Calculated properties

Q: What does r2SCAN+rVV10 give for NbCrYO7 [P2_1/c]?
A: The ρ is 4.26 g/cm^3, the energy relative to competing phases is 101 meV atom⁻¹ and the energy of cohesion is 6.19 eV/atom.

Task: estimate the r2SCAN result for Nb5Ti3S12 [P321].
Answer: ρ 4.57 g/cm^3, energy relative to competing phases 16 meV atom⁻¹, energy of cohesion 5.56 eV/atom and electronic DOS g(E_F) 0.32 per eV per atom

Task: estimate the r2SCAN+rVV10 result for Sr8CoBi3N3 [P4/mmm].
Answer: ρ 5.94 g/cm^3, energy relative to competing phases 14 meV atom⁻¹, energy of cohesion 3.83 eV/atom and electronic DOS g(E_F) 0.09 per eV per atom

Task: estimate the r2SCAN+U result for CrP2O7 [P2_1].
Answer: ρ 3.04 g/cm^3 and energy relative to competing phases 24 meV atom⁻¹

Q: What does r2SCAN give for Sr4O3 [P4mm]?
A: The ρ is 4.11 g/cm^3, the energy relative to competing phases is 29 meV atom⁻¹, the energy of cohesion is 4.77 eV/atom and the electronic DOS g(E_F) is 0.10 per eV per atom.

Task: estimate the r2SCAN result for Sn3InAuRb4 [Cc].
Answer: ρ 4.70 g/cm^3, energy relative to competing phases -18 meV atom⁻¹ and energy of cohesion 2.43 eV/atom

Task: estimate the r2SCAN+U result for Hf2TiO5 [C2/m].
Answer: ρ 7.64 g/cm^3 and energy relative to competing phases 108 meV atom⁻¹

Q: What does r2SCAN+rVV10 give for Sc4As3 [Pnma]?
A: The ρ is 4.53 g/cm^3, the energy relative to competing phases is 127 meV atom⁻¹, the energy of cohesion is 5.01 eV/atom and the electronic DOS g(E_F) is 0.70 per eV per atom.

Task: estimate the r2SCAN result for AgMoSi2 [P2_1/m].
Answer: ρ 7.26 g/cm^3, energy relative to competing phases 247 meV atom⁻¹, energy of cohesion 4.57 eV/atom and electronic DOS g(E_F) 0.43 per eV per atom

Q: What does r2SCAN give for InNd2Ge2 [P4/mbm]?
A: The ρ is 7.34 g/cm^3, the energy relative to competing phases is -24 meV atom⁻¹ and the electronic DOS g(E_F) is 0.41 per eV per atom.

Task: estimate the r2SCAN result for quartz-type aluminum arsenate.
Answer: ρ 3.33 g/cm^3, energy relative to competing phases -91 meV atom⁻¹ and energy of cohesion 5.15 eV/atom
Measurements on AlAsO4 (P3121) find a density of 3.359 g/cm³ (trigonal).

Q: What does r2SCAN give for InPtSi2 [P-1]?
A: The ρ is 8.06 g/cm^3, the energy of cohesion is 4.68 eV/atom and the electronic DOS g(E_F) is 0.211 per eV per atom.